{"formula": "Hf2MoNi", "sg": "P4/mmm, no. 123", "xc": "DFT (LDA)", "remark": "doubtful: differences from other cells or methods may come from unequal k-meshes, smearings or other settings", "lowest zone-centre optic mode frequency (negative when imaginary) [1/cm]": 72.30}